DFT results

aqueous H₃PO₄ etch step on SiN_x (cage cluster Si₄(NH)₆, Si-N bond broken at corner Si(OH)-NH, other corners H-passivated), 3 further explicit waters, etchant at 1 mol/L, associative path by B3LYP-D4/C-PCM (remark: this method missed its lab check; ωB97M-V's Si-N barriers are far below those from measured etch rates) => Gibbs free energy at 25 °C of the upper point relative to the lower point (points taken from the ωB97M-V barrier) 27.2 kJ/mol
the aqueous cleavage of the Si-O bond of SiF3-OB(OH)3⁻ (a cluster model of borosilicate glass) by H3PO4, 3 further explicit waters, etchant at 1 mol/L, associative path by B3LYP-D4/C-PCM (remark: this method missed its lab check) => Gibbs free energy at 25 °C of the upper point relative to the lower point (points taken from the ωB97M-V barrier) 19.3 kJ/mol
the aqueous oxidation of the Si-H bond of SiH2(SiH3)-H (a cluster model of silicon) by peracetic acid, 3 further explicit waters, etchant at 1 mol/L, multistep oxidation by B3LYP-D4/C-PCM (remark: this method missed its lab check) => Gibbs free energy at 25 °C of the upper point relative to the lower point (points taken from the ωB97M-V barrier) 132.0 kJ/mol
aqueous cleavage of the Si-O bond of Si(OH)2-O in the ring Si(OH)2O(Si(OH)2O) (a cluster model of strained SiO2) by water (helped by H3PO4), 3 further explicit waters, etchant at 1 mol/L, associative path by B3LYP-D4/C-PCM (remark: this method missed its lab check) => Gibbs free energy at 25 °C of the upper point relative to the lower point (points taken from the ωB97M-V barrier) 9.9 kJ/mol
Si–Ge bond oxidation in SiH₂F-GeH₃ (SiGe cluster model) by aqueous H₂O₂, 3 further explicit waters, etchant at 1 mol/L, multistep oxidation by B3LYP-D4/C-PCM (remark: this method missed its lab check; ωB97M-V's barriers for Ge and SiGe are far above those from measured etch rates) => Gibbs free energy at 25 °C of the upper point relative to the lower point (points taken from the ωB97M-V barrier) 72.7 kJ/mol
reaction of HCl with YCl₂(H₂O)–OY(OH)₂(H₂O) (model compound for Y₂O₃) that cleaves the Y–O linkage in aqueous solution, 3 further explicit waters, etchant at 1 mol/L, its parts already together, a path on which the metal first binds the new group by B3LYP-D4/C-PCM (remark: this method missed its lab check; the metal has fewer neighbors than in many solids, so may react far more easily than its film; the metal may hold too few waters; ωB97M-V's barriers on metals are below measured ones; forms with a further bridge, which can be much lower, were left out) => Gibbs free energy at 25 °C of the upper point relative to the lower point (points taken from the ωB97M-V barrier) 50.9 kJ/mol
aqueous-phase reaction of HF, aided by H₃O⁺, with the silicon nitride model compound Si(NHSiH₃)(NH₂)₂-NH₂ to break the Si–N bond, 3 further explicit waters, etchant at 1 mol/L, its parts already together, associative path by B3LYP-D4/C-PCM (remark: this method missed its lab check; ωB97M-V's Si-N barriers are far below those from measured etch rates) => Gibbs free energy at 25 °C of the upper point relative to the lower point (points taken from the ωB97M-V barrier) 30.2 kJ/mol
the aqueous oxidation of the Si-Si bond of Si(SiH3)(OH)2-SiH3 (a cluster model of silicon) by H2O2 with F⁻, 3 further explicit waters, etchant at 1 mol/L, its parts already together, multistep oxidation by B3LYP-D4/C-PCM (remark: this method missed its lab check) => Gibbs free energy at 25 °C of the upper point relative to the lower point (points taken from the ωB97M-V barrier) 50.0 kJ/mol